First-principles data

AgGaSe4Zn2 (space group I-42m) (+2.4% [110] uniaxial strain, lateral dimensions fixed) was studied in r2SCAN meta-GGA, where its lowest optical phonon at the zone centre (negative if imaginary) equals 47.34 cm⁻¹.
ordered Cs0.5K0.5Br0.5I0.5 (space group R3m) (+1% [0001] uniaxial strain) was studied in DFT (PBEsol), where its lowest optical phonon at the zone centre (negative if imaginary) equals 52.59 cm⁻¹, its mean electronic relative permittivity equals 2.812, its long-wavelength refractive index (mean over directions) equals 1.677 and its birefringence (extraordinary less ordinary index) equals 0.008.
When Y2O3 (Ia-3) at ambient pressure is measured, the electronic permittivity is 3.64 and the refractive index is 1.87 (at 5000 nm). Y2O3 (space group Pbcn) (at 20 GPa) was studied in r2SCAN meta-GGA, where its lowest optical phonon at the zone centre (negative if imaginary) equals 82.94 cm⁻¹, its mean electronic relative permittivity equals 4.062 and its long-wavelength refractive index (mean over directions) equals 2.015.
Within r2SCAN meta-GGA, Ga2InP3 (space group Cmc21) ((100) biaxial strain, ε = +1.2%) is found to have a lowest optical phonon at the zone centre (negative if imaginary) of 56.64 cm⁻¹, a mean electronic relative permittivity of 9.448 and a long-wavelength refractive index (mean over directions) of 3.074.
KLiTe (space group Pnma) was studied in r2SCAN meta-GGA, where its lowest optical phonon at the zone centre (negative if imaginary) equals 52.72 cm⁻¹, its mean electronic relative permittivity equals 4.293 and its long-wavelength refractive index (mean over directions) equals 2.072.
Al2BiSbTe4 (space group P2/m) (under 3 GPa) was studied in HSE06 hybrid DFT, where its lowest optical phonon at the zone centre (negative if imaginary) equals -39.64 cm⁻¹.
Within DFT (PBEsol), Ag5Eu (space group F-43m) is found to have a lowest optical phonon at the zone centre (negative if imaginary) of 54.76 cm⁻¹.
Within DFT (PBEsol), CePPd (space group P63/mmc) is found to have a lowest optical phonon at the zone centre (negative if imaginary) of 50.57 cm⁻¹.
Within HSE06 hybrid DFT, NbO6SnTa (space group Cm) ((001) biaxial strain, ε = +0.5%) is found to have a lowest optical phonon at the zone centre (negative if imaginary) of -68.41 cm⁻¹.
ILaN2Th (space group P21/m) was studied in MACE-MPA-0 (machine-learned potential), where its lowest optical phonon at the zone centre (negative if imaginary) equals 39.12 cm⁻¹.
MgCd3S3Se (space group P3m1) (-2.4% biaxial strain in the (0001) plane) was studied in DFT (PBEsol), where its lowest optical phonon at the zone centre (negative if imaginary) equals 29.08 cm⁻¹.
Within HSE06+D3(BJ), N (space group C2/c) (at 2 GPa) is found to have a lowest optical phonon at the zone centre (negative if imaginary) of 77.09 cm⁻¹.